Relaxed structures from a DFT study of interstitial F at the In core of the 90° Shockley partial in InP (F-43m)

They can include metastable forms and reference structures, such as a clean host or a free molecule. Learned potentials proposed many of the starting structures, and made any amorphous part.

The defect in the dipole's cell (FIn288P288, net moment 1 μB), relaxed in r2SCAN:
577
Lattice="20.4103 -20.5032 0.021 22.9027 20.5032 -0.0398 0 0 16.707" pbc="T T T"
P 11.415 -10.673 0.024
P 21.134 -7.262 0
P 28.3 -7.26 -0.002
In 23.542 -6.398 -0.002
In 30.701 -6.43 0.02
In 8.974 -6.3 0.018
P 30.782 -3.864 0.007
P 37.694 -3.932 -0.001
P 8.991 -3.741 0.019
In 3.976 -2.981 0.01
F 13.621 -1.59 -0.004
In 1.117 0.426 0.005
In 8.232 0.437 0.048
P 36.877 2.933 -0.006
P 22.066 2.989 -0.015
In 24.483 3.869 -0.016
P 17.417 6.406 -0.002
P 24.598 6.424 -0.008
P 31.88 6.359 0.04
In 34.305 7.25 -0.006
In 19.811 7.262 -0.009
In 27.019 7.275 -0.001
P 12.647 9.793 -0.017
P 19.833 9.818 0.001
P 27.06 9.837 -0.006
In 15.042 10.626 0.029
In 22.23 10.687 -0.011
In 29.481 10.704 0.009
P 22.183 13.246 -0.015
P 29.465 13.27 -0.013
In 17.392 14.024 -0.005
In 24.589 14.104 -0.02
In 19.641 17.491 -0.031
P 3.542 -0.442 0.071
In 14.603 0.428 0.129
In 31.864 3.781 0.113
P 15.006 13.174 0.086
In 33.185 -3.088 0.287
P 33.934 -0.617 0.902
In 11.924 0.674 1.631
P 36.006 -0.631 1.743
P 12.738 -3.811 2.003
In 15.198 -2.937 2.015
P 30.052 -0.498 2.004
In 25.385 0.447 1.987
In 40.851 0.446 2.04
P 11.393 3.124 2.038
In 6.749 3.906 2.041
In 9.056 7.291 2.03
In 23.23 17.509 2.05
P 22.845 20.056 2.048
P 17.624 -17.51 2.09
In 20.035 -16.649 2.096
P 19.911 -14.096 2.094
P 27.077 -14.052 2.07
In 15.03 -13.271 2.099
In 22.316 -13.241 2.092
P 15.035 -10.694 2.095
P 22.283 -10.684 2.087
P 29.444 -10.672 2.076
In 31.856 -9.898 2.085
In 10.205 -9.774 2.116
In 17.46 -9.823 2.095
In 24.681 -9.819 2.087
P 31.843 -7.359 2.09
P 17.512 -7.258 2.097
P 24.718 -7.264 2.083
P 10.213 -7.195 2.104
In 12.659 -6.364 2.056
In 19.938 -6.404 2.088
In 27.117 -6.419 2.082
P 27.226 -3.861 2.072
P 5.246 -3.807 2.105
P 20.094 -3.843 2.091
In 36.515 -3.144 2.102
In 22.517 -2.97 2.076
In 29.622 -3.038 2.091
In 7.685 -2.918 2.103
P 15.866 -0.454 2.148
P 22.946 -0.429 2.054
In 4.801 0.429 2.132
In 18.249 0.432 2.089
P 4.392 2.975 2.074
P 18.483 2.984 2.071
P 25.703 2.994 2.059
In 35.544 3.719 2.081
In 28.158 3.825 2.07
In 13.787 3.939 2.053
In 20.883 3.853 2.072
P 35.506 6.314 2.07
P 20.996 6.409 2.081
P 28.238 6.392 2.081
P 13.838 6.472 2.076
In 30.671 7.237 2.132
In 16.244 7.26 2.087
In 23.398 7.281 2.08
P 16.244 9.805 2.111
P 23.435 9.84 2.08
P 30.698 9.816 2.097
In 18.635 10.659 2.09
In 25.847 10.702 2.08
P 18.586 13.212 2.092
P 25.818 13.263 2.072
In 20.973 14.084 2.075
In 28.236 14.135 2.073
P 20.841 16.64 2.058
In 34.225 -6.541 2.22
P 7.26 -0.375 2.249
P 33.032 2.884 2.251
P 34.166 -4.003 2.408
In 32.353 0.416 2.65
P 12.338 -0.452 3.908
In 28.831 0.429 4.036
In 37.087 0.425 3.993
In 11.618 -2.93 4.115
P 26.446 -0.438 4.125
P 39.566 -0.44 4.058
P 14.916 2.986 4.13
P 36.848 2.967 4.15
In 39.289 3.835 4.132
In 24.493 3.856 4.148
P 10.246 6.507 4.128
P 24.447 16.651 4.141
In 19.64 17.524 4.133
P 21.226 -17.521 4.183
In 23.626 -16.661 4.186
P 16.275 -14.11 4.182
P 23.503 -14.107 4.181
In 18.695 -13.248 4.18
In 25.895 -13.246 4.176
P 11.418 -10.685 4.196
P 18.675 -10.689 4.177
P 25.85 -10.695 4.174
In 28.245 -9.867 4.168
In 13.838 -9.787 4.182
In 21.088 -9.831 4.175
P 21.137 -7.272 4.171
P 28.246 -7.326 4.172
P 13.869 -7.211 4.17
In 30.659 -6.592 4.184
In 16.31 -6.356 4.181
In 23.541 -6.402 4.169
In 9.029 -6.246 4.198
P 30.641 -4.068 4.164
P 37.705 -3.906 4.203
P 16.413 -3.794 4.162
P 23.685 -3.846 4.161
P 9.049 -3.639 4.205
In 3.951 -2.989 4.18
In 18.879 -2.975 4.17
In 26.089 -2.984 4.158
P 3.547 -0.446 4.174
P 19.34 -0.438 4.213
In 1.141 0.432 4.151
In 14.719 0.423 4.226
In 21.775 0.434 4.163
P 29.354 2.948 4.181
P 22.073 2.986 4.155
P 7.862 3.107 4.153
In 17.31 3.834 4.163
In 10.236 3.974 4.157
P 17.405 6.392 4.178
P 24.609 6.419 4.161
P 31.876 6.35 4.244
In 34.308 7.233 4.165
In 12.651 7.29 4.165
In 19.801 7.25 4.171
In 27.029 7.281 4.165
P 12.64 9.829 4.171
P 19.827 9.806 4.175
P 27.076 9.849 4.164
In 15.05 10.613 4.208
In 22.223 10.678 4.169
In 29.499 10.732 4.176
P 22.177 13.236 4.163
P 29.505 13.312 4.161
In 17.395 14.042 4.187
In 24.581 14.095 4.157
In 31.848 3.772 4.333
P 15.027 13.152 4.262
In 8.355 0.589 4.389
In 32.927 -3.126 4.488
P 32.255 -0.636 5.127
In 10.835 0.589 5.672
P 30.176 -0.631 5.947
P 36.124 -0.504 6.138
In 40.823 0.429 6.148
P 20.102 -3.848 6.245
In 29.583 -3.124 6.237
P 22.947 -0.437 6.247
In 25.354 0.462 6.238
P 11.427 3.04 6.186
P 25.684 3.006 6.248
In 20.887 3.84 6.245
In 13.813 3.871 6.232
In 28.124 3.857 6.241
P 13.831 6.424 6.239
In 9.055 7.291 6.231
In 23.401 7.268 6.249
P 25.802 13.242 6.245
In 20.974 14.094 6.248
In 28.217 14.103 6.243
P 20.837 16.653 6.225
In 23.228 17.522 6.226
P 22.855 20.072 6.195
P 17.6 -17.522 6.263
In 20.017 -16.663 6.269
P 19.9 -14.106 6.271
P 27.076 -14.063 6.278
In 22.307 -13.251 6.269
In 15.073 -13.232 6.273
P 15.056 -10.669 6.265
P 22.274 -10.692 6.267
P 29.444 -10.668 6.263
In 31.851 -9.876 6.285
In 10.217 -9.77 6.283
In 17.479 -9.815 6.264
In 24.672 -9.827 6.26
P 17.529 -7.256 6.253
P 24.704 -7.273 6.26
P 31.844 -7.335 6.296
P 10.231 -7.184 6.283
In 19.951 -6.404 6.258
In 27.105 -6.446 6.262
In 12.673 -6.31 6.27
P 27.19 -3.893 6.258
P 5.199 -3.847 6.268
P 12.745 -3.724 6.286
In 36.508 -3.051 6.276
In 22.524 -2.976 6.25
In 7.609 -2.926 6.271
In 15.256 -2.927 6.289
P 6.992 -0.435 6.322
In 4.624 0.423 6.302
In 18.124 0.428 6.301
P 4.373 2.981 6.263
P 18.482 2.975 6.252
In 35.637 3.841 6.28
In 6.743 3.89 6.268
P 20.997 6.401 6.256
P 28.229 6.416 6.261
P 35.555 6.4 6.256
In 16.228 7.248 6.269
In 30.661 7.267 6.307
P 16.241 9.796 6.295
P 23.432 9.827 6.255
P 30.699 9.839 6.271
In 18.634 10.648 6.264
In 25.843 10.683 6.253
P 18.594 13.2 6.265
In 34.236 -6.531 6.365
P 15.666 -0.385 6.424
P 33.217 2.938 6.432
P 34.191 -3.987 6.484
In 33.845 0.463 6.823
P 10.57 -0.441 8.041
In 29.129 0.438 8.188
In 37.363 0.401 8.171
In 25.887 -13.199 8.35
In 28.27 -9.81 8.347
P 13.897 -7.235 8.333
In 16.338 -6.399 8.349
P 16.486 -3.846 8.342
P 23.692 -3.835 8.343
In 18.931 -2.992 8.345
In 26.098 -2.957 8.338
In 11.271 -2.912 8.268
P 19.372 -0.457 8.332
P 39.75 -0.455 8.283
P 26.643 -0.429 8.251
In 21.772 0.441 8.321
P 36.877 2.932 8.348
P 7.926 2.981 8.328
P 22.071 2.99 8.338
P 29.388 2.979 8.309
P 14.999 3.108 8.333
In 39.293 3.846 8.327
In 10.284 3.896 8.284
In 17.375 3.901 8.344
In 24.487 3.867 8.337
P 10.248 6.444 8.303
P 24.598 6.422 8.345
In 12.648 7.256 8.325
In 19.831 7.283 8.346
In 34.306 7.25 8.348
P 12.645 9.796 8.337
P 27.053 9.828 8.348
In 22.236 10.694 8.343
P 29.44 13.247 8.341
P 22.183 13.252 8.338
In 17.393 14.025 8.349
In 24.589 14.105 8.334
P 24.454 16.661 8.317
In 19.643 17.492 8.323
P 21.213 -17.524 8.36
In 23.608 -16.658 8.366
P 16.281 -14.1 8.364
P 23.505 -14.098 8.359
In 18.7 -13.239 8.363
P 11.417 -10.671 8.378
P 18.674 -10.678 8.358
P 25.868 -10.649 8.35
In 13.844 -9.804 8.355
In 21.088 -9.823 8.355
P 21.136 -7.263 8.352
P 28.299 -7.257 8.353
In 8.952 -6.368 8.373
In 23.543 -6.396 8.35
In 30.701 -6.431 8.374
P 30.782 -3.864 8.361
P 37.696 -3.93 8.353
P 8.851 -3.813 8.373
In 3.963 -2.98 8.364
P 3.535 -0.442 8.427
In 1.11 0.426 8.36
In 8.181 0.404 8.398
P 17.44 6.444 8.355
P 31.881 6.361 8.393
In 27.018 7.268 8.353
P 19.841 9.834 8.355
In 15.04 10.627 8.383
In 29.473 10.686 8.363
P 15.006 13.176 8.44
In 14.544 0.594 8.544
In 31.864 3.782 8.466
In 33.185 -3.088 8.641
P 33.934 -0.617 9.256
In 12.057 0.594 9.822
P 36.006 -0.631 10.097
P 12.761 -3.721 10.277
In 25.396 0.449 10.337
P 17.624 -17.512 10.446
P 19.91 -14.096 10.449
P 27.077 -14.059 10.421
In 22.316 -13.24 10.447
P 15.039 -10.696 10.446
P 22.282 -10.683 10.442
P 29.443 -10.673 10.428
In 31.855 -9.898 10.44
In 17.463 -9.825 10.449
In 24.68 -9.817 10.441
P 31.843 -7.359 10.444
P 24.717 -7.262 10.438
In 19.942 -6.406 10.442
In 27.115 -6.416 10.437
In 12.676 -6.3 10.388
P 27.224 -3.858 10.426
P 20.1 -3.846 10.446
In 22.522 -2.968 10.429
In 29.621 -3.037 10.444
In 15.293 -2.94 10.42
P 30.05 -0.496 10.357
P 15.919 -0.448 10.442
P 22.96 -0.428 10.398
In 18.288 0.424 10.447
In 40.854 0.445 10.398
P 4.385 2.975 10.427
P 11.422 3.04 10.368
P 18.508 2.982 10.429
P 25.707 2.996 10.413
In 35.543 3.719 10.434
In 28.161 3.828 10.425
In 6.747 3.896 10.388
In 13.781 3.949 10.393
In 20.899 3.855 10.432
P 35.506 6.315 10.424
P 21.005 6.412 10.436
P 28.242 6.395 10.435
P 13.837 6.482 10.431
In 9.056 7.29 10.379
In 16.243 7.265 10.442
In 23.404 7.282 10.436
P 23.436 9.841 10.435
In 18.636 10.663 10.445
In 25.847 10.7 10.435
P 18.587 13.215 10.447
P 25.813 13.261 10.426
In 20.973 14.086 10.43
In 28.23 14.127 10.434
P 20.842 16.642 10.414
In 23.231 17.511 10.408
P 22.849 20.057 10.409
In 20.034 -16.65 10.452
In 15.03 -13.273 10.452
In 10.217 -9.763 10.472
P 17.517 -7.259 10.454
P 10.234 -7.178 10.458
P 5.222 -3.816 10.463
In 36.516 -3.144 10.456
In 7.646 -2.919 10.502
In 4.786 0.43 10.492
In 30.676 7.242 10.486
P 16.245 9.81 10.466
P 30.706 9.822 10.451
In 34.225 -6.541 10.575
P 7.239 -0.379 10.617
P 33.031 2.885 10.604
P 34.167 -4.003 10.762
In 32.352 0.417 11.003
P 12.334 -0.423 12.211
In 37.087 0.425 12.347
In 11.638 -2.894 12.428
P 39.566 -0.44 12.413
In 28.831 0.431 12.391
P 21.228 -17.521 12.539
In 23.627 -16.661 12.542
P 16.275 -14.109 12.535
P 23.504 -14.107 12.535
In 18.695 -13.248 12.535
In 25.896 -13.247 12.526
P 18.675 -10.688 12.533
P 25.85 -10.695 12.527
In 28.245 -9.866 12.52
In 13.837 -9.778 12.523
In 21.087 -9.829 12.53
P 21.136 -7.271 12.528
P 28.245 -7.325 12.525
P 13.869 -7.2 12.499
In 30.658 -6.591 12.539
In 16.312 -6.352 12.534
In 23.54 -6.4 12.524
P 30.64 -4.068 12.517
P 23.684 -3.844 12.518
In 3.955 -2.989 12.55
In 18.885 -2.977 12.526
In 26.088 -2.981 12.513
P 3.556 -0.445 12.546
P 26.446 -0.435 12.481
In 1.147 0.432 12.515
In 14.734 0.407 12.507
In 21.813 0.437 12.516
P 14.92 2.98 12.461
P 22.084 2.99 12.517
P 29.355 2.95 12.536
P 36.848 2.968 12.504
P 7.867 3.101 12.497
In 17.309 3.833 12.505
In 39.289 3.836 12.486
In 24.501 3.86 12.506
In 10.248 3.955 12.451
P 17.407 6.392 12.528
P 24.614 6.422 12.517
P 10.248 6.494 12.469
In 34.308 7.237 12.519
In 12.649 7.289 12.519
In 19.802 7.251 12.521
In 27.033 7.284 12.519
P 12.639 9.829 12.526
P 19.829 9.807 12.528
P 27.079 9.853 12.519
In 22.224 10.68 12.523
In 29.502 10.737 12.53
P 22.178 13.237 12.518
P 29.511 13.317 12.515
In 17.394 14.041 12.541
In 24.582 14.096 12.514
P 24.449 16.652 12.501
In 19.64 17.524 12.489
P 11.42 -10.681 12.552
In 9.036 -6.238 12.55
P 37.705 -3.906 12.558
P 16.421 -3.792 12.565
P 9.065 -3.632 12.554
P 19.395 -0.447 12.557
P 31.877 6.353 12.599
In 15.049 10.612 12.563
P 15.026 13.152 12.617
In 8.365 0.584 12.745
In 31.848 3.774 12.687
In 32.927 -3.125 12.841
P 32.254 -0.636 13.48
In 10.865 0.619 13.991
P 30.175 -0.63 14.301
P 36.123 -0.504 14.491
In 40.823 0.431 14.503
P 11.414 3.069 14.516
P 17.601 -17.521 14.618
In 20.019 -16.662 14.624
P 19.9 -14.105 14.626
P 27.078 -14.059 14.628
In 22.308 -13.251 14.624
In 15.072 -13.226 14.624
P 15.052 -10.662 14.611
P 22.274 -10.692 14.621
P 29.446 -10.671 14.612
In 31.851 -9.876 14.64
In 10.212 -9.768 14.639
In 17.476 -9.812 14.618
In 24.672 -9.827 14.612
P 17.524 -7.254 14.609
P 24.704 -7.273 14.614
P 10.223 -7.186 14.638
In 19.947 -6.402 14.615
In 27.105 -6.447 14.616
In 12.665 -6.335 14.606
P 27.189 -3.893 14.612
P 5.23 -3.836 14.626
P 12.748 -3.772 14.566
P 20.1 -3.846 14.606
In 29.582 -3.124 14.59
In 36.507 -3.051 14.63
In 22.522 -2.975 14.608
P 22.953 -0.436 14.614
In 18.18 0.439 14.619
In 25.358 0.462 14.599
P 4.383 2.981 14.616
P 18.479 2.985 14.602
P 25.686 3.007 14.606
In 20.885 3.847 14.601
In 35.637 3.843 14.633
In 6.751 3.895 14.61
In 13.807 3.858 14.558
In 28.125 3.858 14.598
P 13.833 6.413 14.589
P 20.997 6.405 14.609
P 28.229 6.417 14.616
P 35.555 6.401 14.609
In 16.227 7.243 14.619
In 9.059 7.288 14.57
In 23.401 7.272 14.604
P 16.241 9.792 14.649
P 23.435 9.831 14.609
P 30.697 9.84 14.626
In 18.634 10.645 14.617
In 25.847 10.688 14.607
P 18.594 13.197 14.619
P 25.811 13.248 14.599
In 20.974 14.092 14.603
In 28.227 14.114 14.601
P 20.838 16.652 14.58
In 23.228 17.521 14.584
P 22.854 20.071 14.552
P 31.843 -7.335 14.651
In 34.236 -6.531 14.72
In 7.659 -2.931 14.66
In 15.195 -2.885 14.696
P 7.03 -0.436 14.698
P 15.744 -0.372 14.685
In 4.654 0.424 14.668
In 30.66 7.268 14.662
P 34.19 -3.987 14.838
P 33.217 2.939 14.786
In 33.844 0.464 15.176
P 10.661 -0.369 16.408
In 29.128 0.437 16.544
In 37.361 0.402 16.524
In 11.544 -2.793 16.63
P 39.747 -0.456 16.635
P 26.643 -0.431 16.612
In 10.277 3.92 16.615
P 21.219 -17.523 16.714
In 23.616 -16.658 16.719
P 16.279 -14.096 16.717
P 23.508 -14.099 16.712
In 18.699 -13.238 16.716
In 25.889 -13.198 16.701
P 18.672 -10.677 16.712
P 25.869 -10.649 16.702
In 13.843 -9.806 16.707
In 21.086 -9.823 16.709
In 28.272 -9.815 16.698
P 13.888 -7.241 16.685
In 16.326 -6.393 16.702
P 16.474 -3.841 16.699
P 23.692 -3.836 16.699
In 18.916 -2.989 16.7
In 26.098 -2.958 16.693
P 19.357 -0.452 16.692
In 21.762 0.439 16.683
P 7.926 3.001 16.682
P 14.918 3.025 16.681
P 29.388 2.978 16.664
In 39.292 3.85 16.68
In 17.313 3.852 16.69
P 10.249 6.462 16.654
In 12.655 7.252 16.675
P 24.463 16.661 16.67
